Computed values

With SevenNet-l3i5 (machine-learned potential), we obtain for Hf$_{2}$RuN$_{3}$ (space group P$\bar{3}$m1, trigonal) (remark: without LO-TO splitting) a highest-frequency Γ mode without LO–TO splitting of 503 cm-1. Calculations on AlBN$_{2}$ (space group P3m1, trigonal) ((0001) in-plane biaxial strain of -2%) with DFT-PBEsol (remark: without LO-TO splitting) yield a highest-frequency Γ mode without LO–TO splitting of 1156 cm-1. Calculations on L12 NbRu3 (space group Pm-3m) (-2.4% biaxial strain in the (001) plane, other dimensions held) with PBE+D3(BJ) (remark: without LO-TO splitting) yield a highest-frequency Γ mode without LO–TO splitting of 246 cm-1. With DFT-PBEsol, we obtain for ordered CsPbCl$_{1.5}$Br$_{1.5}$ (space group Pmmm, orthorhombic) (remark: without LO-TO splitting) a highest-frequency Γ mode without LO–TO splitting of 212 cm-1. With SevenNet-l3i5 (machine-learned potential), we obtain for Hf$_{2}$TiO$_{6}$ (space group Immm, orthorhombic) (remark: without LO-TO splitting) a highest-frequency Γ mode without LO–TO splitting of 645 cm-1. Calculations on Ta$_{2}$W$_{3}$ (space group C2/m, monoclinic) with EAM (force field) (remark: without LO-TO splitting) yield a highest-frequency Γ mode without LO–TO splitting of 202 cm-1. With GFN1-xTB (tight binding), we obtain for SnSi7 (space group P-43m) (-1% biaxial strain in the (001) plane) (remark: without LO-TO splitting) a highest-frequency Γ mode without LO–TO splitting of 451 cm-1. Calculations on PbSi$_{11}$ (space group P3m1, trigonal) with GFN1-xTB (tight binding) (remark: without LO-TO splitting) yield a highest-frequency Γ mode without LO–TO splitting of 453 cm-1.